{"compound": "amorphous In-Ga-Zn oxide (In:Ga:Zn = 1:2:1)", "system": "Ga atom (neighbours O at 1.84, 1.90 and 1.96 Å; nearest metal Zn at 3.18 Å; 1.79 Å from the defect) with the most spin in its sphere at an O vacancy holding one H (charge 0; as H on metal; the missing O was bonded to 1 In, 1 Ga and 1 Zn; nearest metals Ga at 1.8 Å, Zn at 2.2 Å, In at 2.5 Å, Zn at 3.2 Å and Ga at 3.2 Å)", "method": "LAK on r2SCAN geometries", "remark": "not checked against measurements; a learned potential made the glass; the isotropic part lacks core polarization; this form is never the stable one in HSE06", "Ga-69 isotropic HFCC [MHz]": 2957, "gallium-69 principal hyperfine value of least magnitude [MHz]": 2891, "⁶⁹Ga hyperfine principal value (intermediate in magnitude) [MHz]": 2892, "principal ⁶⁹Ga hyperfine coupling constant of largest magnitude [MHz]": 3087}
{"compound": "silicon carbide (SiC)", "space_group": "#186", "system": "Si-site N at the C core of the vacancy-type Frank partial dislocation, 4H polytype, Burgers vector 1/4[0001], line along ⟨11-20⟩, fault plane (0001), lowest core structure found, one defect per 12.3 Å of line", "method": "DFT-r2SCAN", "dNN(N) at the dislocation core, q = +1 [angstrom]": 1.47, "Löwdin atomic charge of N at the dislocation core (defect charge state +1) [e]": -0.21, "lowest-energy site to core center distance (q = +1) [angstrom]": 1.2, "Voronoi excess volume, before segregation, of its most favourable core site at charge +1 [%]": -1.9}